## RhAu8 [I4/mmm, #139]
DFT-PBEsol results
density of states within about 0.2 eV of the Fermi energy: 0.507 states/eV per atom

## Ba6GaBiSb [P-6, #174]
DFT-HSE06 results
density of states within about 0.2 eV of the Fermi energy: 0.782 states/eV per atom

## LaPd4Zn [Cmmm]
GAM results
density of states within about 0.2 eV of the Fermi energy: 0.386 states/eV per atom

## Nb4Mo3Co2 [P-3m1, #164]
MS-PBEl results
density of states within about 0.2 eV of the Fermi energy: 0.861 states/eV per atom
DOS spin polarization near E_F: 24.68 %
maximum local spin moment: 1.509 Bohr magnetons

## 1T-PtSe2 [P-3m1, #164]
r²SCAN+D3(BJ) results
density of states within about 0.2 eV of the Fermi energy: 0.154 states/eV per atom
average Fermi velocity: 3.427 10⁵ m/s

## La5Ga4 [C2/m, #12]
DFT-PBEsol results
density of states within about 0.2 eV of the Fermi energy: 0.874 states/eV per atom

## α-MoB2 [P6/mmm]
DFT (LDA) results
density of states within about 0.2 eV of the Fermi energy: 0.471 states/eV per atom
average Fermi velocity: 6.688 10⁵ m/s

## Ba2Zn2Ge [C2/c, #15], at the lattice parameters of Ba2Zn2Sn
DFT-PBEsol results
remark: doubtful
density of states within about 0.2 eV of the Fermi energy: 0.672 states/eV per atom

## Y3ScGeBiTe2 [Pm, #6]
DFT-PBEsol results
density of states within about 0.2 eV of the Fermi energy: 0.301 states/eV per atom

## MgTaBi [P4/nmm, #129], at the lattice parameters of MgHfBi
DFT-HSE06 results
density of states within about 0.2 eV of the Fermi energy: 0.476 states/eV per atom

## SnCdTeSe [P4/mmm, #123], 1 GPa
OFR2 results
density of states within about 0.2 eV of the Fermi energy: 0.168 states/eV per atom
average Fermi velocity: 7.738 10⁵ m/s

## Hf2NbMo3 [R-3m, #166]
MVS results
density of states within about 0.2 eV of the Fermi energy: 0.521 states/eV per atom